{"compound": "supported Co_6 cluster on NH₂- and NH-covered β-Si₃N₄(101̄0) (4.5 and 4.5 per nm², respectively)", "system": "putative global minimum, unreacted with the surface", "method": "r2SCAN+rVV10", "remark": "this method missed its lab check; may include a change of the surface itself; an atom lies within the surface; rests on an intact structure that is metastable against reacting with the surface; the program warned about an electronic state", "detachment energy of one atom to an isolated adatom [eV]": 1.99}
{"compound": "rutile GeO₂ (P42/mnm) with Sn/(Sn+Ge) = 2.08% (7.5×10²⁰ cm⁻³)", "system": "non-SOC calculation, ordered array of neutral impurities, host at its undoped r2SCAN lattice constants", "method": "TASK on r2SCAN geometries", "remark": "not checked against measurements", "number of free charge carriers in the host bands per impurity atom": 0.00}
{"compound": "monoclinic HfO₂", "system": "W substitutional on Hf adjacent to a Hf vacancy defect (WHf–VHf), charge -1, spin 1/2, about C1 symmetry, nucleus: O with 3 Hf at 2.05 to 2.15 Å, 2.57 Å from the atom with the most spin", "method": "DD-PBE0 on HSE06 geometries", "remark": "this charge is never the stable one", "a_iso(¹⁷O) [MHz]": -13.3, "¹⁷O dipolar hyperfine coupling T (A∥ = a_iso + 2T) [MHz]": -11.7, "¹⁷O CQ [MHz]": -0.96, "local spin population from Voronoi analysis [electrons]": 0.066}
{"compound": "alpha-Al2O3", "space_group": "R-3c", "system": "Ge on Al's site next to interstitial O, charge 0, spin 1/2, about C1 symmetry, nucleus: O with 3 Al at 1.83 to 2.03 Å and 1 Ge at 1.88 Å, 3.89 Å from the atom with the most spin", "method": "HSE06", "remark": "this charge is never the stable one", "a_iso(¹⁷O) [MHz]": -22.6, "¹⁷O dipolar hyperfine coupling T (A∥ = a_iso + 2T) [MHz]": -5.98, "local spin population from Voronoi analysis [electrons]": 0.031, "spin-up minus spin-down s occupation in the atom's PAW sphere [electrons]": 0.003, "atomic p spin population ρp (PAW sphere) [electrons]": 0.026}
{"compound": "protonolysis reaction W(OH)₂Cl₃(g) + H₂O(g) → W(OH)₃Cl₂(g) + HCl(g)", "method": "transition-state theory with Eckart tunneling on PBE0-D3(BJ)//ωB97X-D3(BJ)", "remark": "the same calculation in ωB97M-V missed its lab check on rates; strong spin-orbit coupling is left out", "log10 k_HPL at 100 °C (k in cm³/molecule/s)": -15.1, "log10 k_HPL at 200 °C (k in cm³/molecule/s)": -14.9, "log10 k_HPL at 300 °C (k in cm³/molecule/s)": -14.7, "log10 k_HPL at 400 °C (k in cm³/molecule/s)": -14.5}
{"compound": "reaction MoCp2Cl2* → Mo(cyclo[CCHCHCHCH])CpCl2* + H* on Mo(110) precovered with 14.3 Al per nm²", "system": "slab area 1.75 × 10⁻¹⁴ cm² per cell", "method": "rev-vdW-DF2", "remark": "this method missed its lab check on clean surfaces' barriers", "ETS − EIS, with the adsorbed reactant as initial state [eV]": 0.53, "ETS relative to the gas-phase reactant [eV]": -1.02}
{"compound": "p(2×2) asymmetric-dimer reconstruction of clean Ge(100)", "system": "N atom (in C6H14N; bonded to 2 C, and to Ge of the surface) of the adsorbed product of the step SiH3(NiPr2) → SiH3* + NiPr2*, adsorbate coverage of 0.78 per nm²", "method": "PBEsol ΔSCF on r2SCAN+rVV10 geometries", "remark": "not checked against measurements; the product may have lower forms", "N 1s binding energy shift relative to N bonded to 2 C and Si in gas-phase SiH₃(NiPr₂) [eV]": -1.36}
{"compound": "amorphous SiO2 with 4.1 OH per nm²", "system": "reaction O-H* + O-Pd(hfac)* → (O)2Pd* + Hhfac (later ligand exchange; following O-H* + Pd(hfac)2 → O-Pd(hfac)* + Hhfac; the grafted Pd is bonded to one O and one OH of the surface), 1.45 nm² cell", "method": "transition-state theory on rev-vdW-DF2//r2SCAN+rVV10", "remark": "r2SCAN+rVV10 missed its lab check on barriers; may be largely strain; one patch of a glass that a learned potential made; the products lie above the transition state", "base-10 logarithm of the first-order rate constant in s⁻¹ from the initial state at 100 °C": -4.3, "base-10 logarithm of the first-order rate constant in s⁻¹ from the initial state at 200 °C": -0.7, "base-10 logarithm of the first-order rate constant in s⁻¹ from the initial state at 300 °C": 1.7, "base-10 logarithm of the first-order rate constant in s⁻¹ from the initial state at 400 °C": 3.3}
{"compound": "elementary step CCF₂* + * → CF₂* + C* on Rh(100)", "method": "RPBE//rev-vdW-DF2", "ETS − EIS, with the adsorbed reactant as initial state [eV]": 0.96}
{"compound": "SiO₂ layer on the (001) surface of silicon", "system": "regular Si-Si bond with added F (charge +1; 0.2 Å into the amorphous SiO2 from the interface; nearest its centre are F at 0.1 Å, Si at 1.7 Å and Si at 1.7 Å) in a stack", "method": "PBEsol on HSE06 geometries", "remark": "atoms' shifts narrowly missed their lab check; one small model of the interface", "initial-state O 1s XPS shift produced by the defect at a single atomic site 5.1 Å from its center [eV]": 0.45}
{"compound": "bixbyite In₂O₃", "space_group": "Ia3̄", "system": "Sn substitutional on In adjacent to a native O interstitial (Sn_In–Oᵢ), charge 0, spin 1/2, on the In site with 6 O at a mean 2.19 Å, about C1 symmetry, nucleus: Sn with 7 O at 2.04 to 2.22 Å, part of the defect, 2.04 Å from the atom with the most spin", "method": "HSE06", "remark": "this charge is never the stable one; the isotropic part lacks core polarization", "smallest-magnitude principal value of the ¹¹⁹Sn hyperfine tensor [MHz]": 300, "A(¹¹⁹Sn) principal value (middle in magnitude) [MHz]": 303, "largest-magnitude ¹¹⁹Sn A-tensor principal component [MHz]": 328}
{"compound": "aqueous conversion of [TeO2(C6H4O2)(OH)2]²⁻ (octahedral, singlet, ligand bound by 2 phenolic O) to [TeO2(C6H5O2)(OH)3]²⁻ (octahedral, singlet, ligand bound by 1 phenolic O, protonated at phenolic O)", "system": "balanced by liquid water; ligand, in any protonation state: catecholate", "method": "LC-ωPBE-D3(BJ)/SMD//B3LYP-D4 with no outer waters", "remark": "not checked against measurements", "standard Gibbs energy difference (products − reactants) at 25 °C [kJ/mol]": 31.5}
{"compound": "Nb", "system": "Rh at a substitutional site (RhNb)", "method": "PBEsol", "remark": "this method missed its lab check", "Ω_rel [Å³]": -5.1}
{"compound": "polar orthorhombic (Pca21) HfO2 with Y on 3.12% of the cation sites and H on 1.56% of the anion sites", "system": "stress-free, one quasi-random Hf31YO63H cell, uniform polarization reversal with oxygen crossing the cation planes, through Pbcm", "method": "PBEsol", "remark": "not checked against measurements", "polarisation switching barrier [meV per formula unit]": 166.3, "energy difference between the reversed and initial states at fixed dopant positions [meV per formula unit]": -0.1, "half the switched polarization along c [μC/cm2]": 67.2}
{"compound": "breaking of the Si-N bond in a cluster model of SiCN, SiF₃-NHCH₃, on reaction with HF in the aqueous phase", "system": "extra explicit waters: 3, etchant: 1 M, mechanism: associative", "method": "r2SCAN-D4/SMD//B3LYP-D4", "remark": "this method missed its lab check; in ωB97M-V/SMD it lies below a neighboring minimum, so is no barrier from that side", "Gibbs free energy of TS2 (2 H transfers) relative to the separated reactants at 25 °C [kJ/mol]": -17.2}
{"compound": "SiH₂I₂ on clean Ni(111)", "system": "coverage 1.20 per nm², reacted: split into SiH2 (on Ni) and 2 × I (on Ni), 2 I-Si bonds opened", "method": "vdW-DF2", "remark": "the same calculation in r2SCAN+rVV10 missed its lab check; other products may be lower", "E_ads for reactive adsorption from the gas phase (negative if exothermic) [eV]": -2.48}
{"compound": "gas-phase dissociation Nb(O)H(OiPr)2 → NbO(OiPr)2 + H", "method": "PBE0-D3(BJ)//ωB97X-D3(BJ)", "remark": "not checked against measurements", "0 K bond dissociation energy [eV]": 3.05}
{"compound": "zircon-type ZrSiO₄", "system": "N substitutional on O adjacent to an Y substitutional on Zr (NO–YZr), ground-state structure at each charge state q", "method": "r2SCAN", "remark": "the pair may not be bound; not checked against measurements", "double acceptor level (-1/-2) above Ev [eV]": 2.16, "pressure coefficient of ε(-1/-2) − EV [meV/GPa]": 9, "d(EC − ET)/dp, -1/-2 level [meV/GPa]": 18}
{"compound": "(2×1)-reconstructed Si(100) surface with each dimer atom capped by one F", "system": "surface F atom (bonded to Si, and to Zr of the adsorbate; 0.1 Å above the adsorbate-free surface's top heavy atom) beside intact adsorbed Zr(NMe2)4, adsorbate coverage of 0.85 per nm²", "method": "r2SCAN+rVV10", "remark": "at best metastable, as a reacted form is lower", "d(F–Si) [Å]": 1.95, "F–Zr bond length to the adsorbate [Å]": 2.27}
{"compound": "otherwise unpassivated InP(110) surface", "system": "reaction Cl* + H* → HCl(g) (recombinative desorption) at two top atoms that face each other across a trough (In-Cl and P-H), slab model with a 1.47 nm² lateral cell", "method": "RPBE//r2SCAN+rVV10", "remark": "not checked against measurements", "reaction energy with products at infinite separation [eV]": 0.84, "surface reaction energy excluding product desorption [eV]": 0.87, "desorption energy E_des (gaseous product) [eV]": -0.03}
{"compound": "the reaction SiH3Cl* → SiH2Cl* + H* on Si-terminated C54-TiSi2(111) precovered with 15.4 F per nm²", "system": "1.36 nm² cell", "method": "harmonic transition-state theory on r2SCAN+rVV10//rev-vdW-DF2", "remark": "the same calculation in rev-vdW-DF2 missed its lab check on clean surfaces' barriers; the layer has a lower arrangement that the search missed; the barrier may be too high, as the path starts above the reactants' lowest state; the surface itself rearranges; counts from the reactant's rearranged layer; the top may be too high, as its layer is in a higher form than the reactant's; may include a further rebuilding of the surface", "log10 of the reactive sticking probability at 300 °C, assuming no blocking by the layer": -21.6}
{"compound": "wurtzite AlN with Mg and Hf substituting for 25% and 25% of all cations, respectively, and successively filling neighboring (0001) planes", "system": "Al₂₄Mg₁₂Hf₁₂N₄₈ cell at zero stress, uniform ferroelectric switching through the h-BN-like structure", "method": "r2SCAN+rVV10", "remark": "not checked against measurements", "polarisation switching barrier [meV per formula unit]": 51.2, "energy difference between the reversed and initial states at fixed dopant positions [meV per formula unit]": 0.0, "half the switched polarization along c [μC/cm2]": 118.7}
{"compound": "β-phase Ga₂O₃(010) surface after hydroxylation, with areal densities of 5.8 nm⁻² for terminal OH and 5.8 nm⁻² for bridging OH", "system": "reaction O-GaEt2* + OH → O-GaEt(OH)* + Et (ligand's substitution by a radical; following O-H* + GaEt3 → O-GaEt2* + C2H6; the grafted Ga is bonded to one O and one OH of the surface), slab model with a 1.37 nm² lateral cell", "method": "r2SCAN+rVV10", "remark": "not checked against measurements; no saddle was found; the path ends above the lowest product, and the step's own rise may be far lower", "energetic span of the reaction path, desorption included (largest rise from any state to a later one) [eV]": 0.38}
{"compound": "reaction H2* + Br* → HBr* + H* on Si-terminated ZrSi2(021) (axes c < a < b)", "method": "rev-vdW-DF2", "remark": "not checked against measurements", "ΔE of reaction with adsorbates at infinite separation [eV]": 1.05}
{"compound": "intermediate of the gas-phase oxidative addition Rh(hfac)(CO) + CH4 → RhH(hfac)(CH3)(CO)", "system": "singlet, with both the old and the new bonds; hfac: hexafluoroacetylacetonate", "method": "ωB97X-D3(BJ)", "entropy minus the summed entropies of the isolated reactants, all at 1 bar and 298 K [J/(mol K)]": -131.8, "overall charge on the first reactant's atoms by Hirshfeld (stockholder) partitioning [e]": -0.09}
{"compound": "decomposition of SiH₂Cl₂* to SiHCl₂* + H* over silicon-terminated NbSi₂(101̄2) with preadsorbed iodine (5.2 atoms/nm²)", "system": "slab area 1.53 × 10⁻¹⁴ cm² per cell", "method": "optB88-vdW//rev-vdW-DF2", "remark": "not checked against measurements; the surface itself rearranges", "ΔE of reaction with adsorbates at infinite separation [eV]": -0.30}
{"compound": "ZrO₂ in the tetragonal P42/nmc structure with 3.12% N and 3.12% Cl on the anion sublattice", "system": "variable-cell relaxation to zero stress, Zr₃₂O₆₀N₂Cl₂ supercell", "method": "HSE06", "remark": "the same calculation in r2SCAN+rVV10 missed its lab check; the tetragonal cell is distorted, and is tetragonal only on average; linear only in small fields; functionals disagree widely", "mean static k value at fixed strain": 42.0, "smallest principal static relative permittivity, strain-clamped": 20.7, "ε2^S (static, ε1^S ≤ ε2^S ≤ ε3^S, principal values)": 40.4, "highest principal component of the static clamped-strain permittivity": 64.9}
{"compound": "GaP", "system": "Rh substitutional on Ga (RhGa), net magnetization 0 μB (q = +2), 1 μB (q = +1)", "method": "r2SCAN", "remark": "one charge would lose its carrier to a band", "configuration-coordinate difference ΔQ between the q = +2 and q = +1 equilibrium geometries [amu^½ Å]": 1.92, "maximum atomic displacement between charge states +2 and +1 [Å]": 0.12}
{"compound": "clean rhenium (0001) surface", "system": "ordered monolayer of the amine C6H7N (R-NH2 → RNH2*, R = phenyl), 5.08 molecules/nm², 2 per cell", "method": "rev-vdW-DF2", "remark": "not every molecule is bonded to the surface", "mean number of surface anchoring bonds [per molecule]": 0.5, "distance from the adsorbed molecule's N to the surface Re it is bonded to [Å]": 2.32}
{"compound": "reaction ScBr₂(a) + H(a) → ScBr(a) + HBr(a) on Sc/Si-terminated (010) ScSi (axis setting c < a < b)", "method": "r2SCAN+rVV10//rev-vdW-DF2", "remark": "this method puts whole depositions too far uphill", "ΔE of reaction with adsorbates at infinite separation [eV]": 3.58}
{"compound": "monoclinic (P21/c) ZrO2 with Sr on 6.25% of the cation sites and Nb on 12.5% of the cation sites", "system": "stress-free, one quasi-random Zr26Nb4Sr2O64 cell", "method": "r2SCAN+rVV10", "theoretical density [g/cm³]": 5.816, "effective polar phonon frequency ω_eff [cm-1]": 332}
{"compound": "4H-SiC", "space_group": "P6₃mc", "system": "Sc substitutional on Si adjacent to an interstitial F atom (Sc_Si–Fᵢ), 4H polytype, charge -1, spin 1/2, on the quasi-cubic site of Si, about C1 symmetry, nucleus: Si with 4 C at 1.81 to 1.88 Å, 1.81 Å from the atom with the most spin", "method": "HSE06", "remark": "this charge is never the stable one", "local spin population from Voronoi analysis [electrons]": 0.008, "spin-up minus spin-down s occupation in the atom's PAW sphere [electrons]": -0.003, "atomic p spin population ρp (PAW sphere) [electrons]": -0.003, "d-orbital spin population in the atom's PAW sphere [electrons]": 0.012}